Calculated properties

* Nb2InC in #160: PBEsol near-Fermi-level density of states (DOS, window half-width ≈ 0.2 eV) 0.414 states/eV per atom, avg. Fermi velocity vF 4.538 10⁵ m/s
* Mg3ZnSe4 in #215: PBEsol electron effective mass m* 0.16 m_e
* Al8P5Sb3 in #6, ε_biax = +1.5% in the (010) plane: HSE06 volume per atom 24.0 Å^3/atom
* YInGe2O7 in C2: HSE06+BSE BSE refractive index at 589 nm 1.926
* Cu2AlGaSe2Te2 in C2: PET-OMAD-S (machine-learned potential) bulk modulus 60 GPa
* Zn2GeO4 in #65, cell parameters taken from Zn2SnO4: MS2 calculated minimum direct band gap 0.841 eV [observed: unstrained Zn2GeO4 (R-3): band gap = 4.68 eV]
* Au4Mg3In5 in #215: r2SCAN (remark: without LO-TO splitting) highest Γ-point phonon frequency 215 1/cm
* Tl2NiBr5 in #107: r2SCAN electron effective mass m* 0.99 m_e
* NbRh2Zn in #123: r2SCAN volume per atom 14.5 Å^3/atom
* Bi12SnO20 in I23, -2.4% uniaxial strain along [111]: HSE06 volume per atom 16.3 Å^3/atom
* Ti3Ni2PdGe3 in #38: LDA enthalpy of formation -0.73 eV per atom
* Ti5NbN6 in P-3m1: r²SCAN+SOC near-Fermi-level density of states (DOS, window half-width ≈ 0.4 eV) 0.425 states/eV per atom